{"formula": "wurtzite AlN", "sg": "P63mc", "case": "Hf on Al's site next to Si on Al's site, charge -1, spin 1/2, about Cs symmetry, nucleus: Al with 4 N at 1.86 to 1.89 Å, 3.36 Å from the atom with the most spin, mean of 2 alike", "xc": "HSE06", "quadrupole coupling eQVzz/h of ²⁷Al [MHz]": -2.08, "field-gradient asymmetry η": 0.73, "net spin on the atom (in its Voronoi cell) [electrons]": 0.007, "net s spin on the atom (in its PAW sphere) [electrons]": 0.003, "net p spin on the atom (in its PAW sphere) [electrons]": 0.003, "net d spin on the atom (in its PAW sphere) [electrons]": 0.001}